First-principles data

At the harmonic transition-state theory on rev-vdW-DF2 level, HCOOH(ads) → CHOH(ads) + O(ads) on Ru(0001) at a PhEt precoverage of 1.3 nm⁻² (1.59 nm² cell, PhEt: ethylbenzene) (remark: this method missed its lab check on clean surfaces' barriers) shows a log10 of the forward rate constant in s⁻¹ (200 °C) of 6.9, a log10 of the forward rate constant in s⁻¹ (300 °C) of 7.8 and a log10 of the forward rate constant in s⁻¹ (400 °C) of 8.4.